Simulation summary

With r²SCAN, we obtain for fcc Ga a density of 6.49 g/cm³, a cohesive energy of 2.70 eV/atom and a states at Fermi level of 0.40 per eV per atom. Experimentally, Ga (Cmce) has a cohesive energy of 277 kJ/mol (atomisation enthalpy). Experimentally, Ga (alpha (A11), Cmce) has a density of 5.91 g/cm³.

With r²SCAN, we obtain for monoclinic LuTe₂ (space group C2/m, monoclinic) (temperature: 300) a lattice thermal conductivity along c at 300 K by the Boltzmann equation in r2SCAN of 4.43 W/(m K).

With r²SCAN, we obtain for the trigonal Li₂Ti₄O₉(011̄3) surface (space group P3̄c1, trigonal) a surface energy of 1.14 J/m2.

Calculations on tetragonal BaMgCdAs₂ (space group P4/nmm, tetragonal) with HSE06+D3 yield a volume of 24.5 Å³/atom.

With r²SCAN, we obtain for trigonal RbCoTe₂ (space group P3̄m1, trigonal) a volume of 27.8 Å³/atom.

With r²SCAN, we obtain for tetragonal V₄CrC₄ (space group I4/m, tetragonal) a shear modulus of 170 GPa and a Young's modulus of 407 GPa.

With r²SCAN, we obtain for alpha-AlAsO₄ an energy of formation of -2.17 eV/atom. As measured, AlAsO4 (P3221) has a formation enthalpy of -1431.1 kJ/mol (298.15 K).

With r2SCAN+rVV10, we obtain for ZnGeAs2 (space group P-42c) an energy of formation of -0.20 eV/atom. As measured, ZnGeAs2 (I-42d) has a formation enthalpy of -73.2 kJ/mol.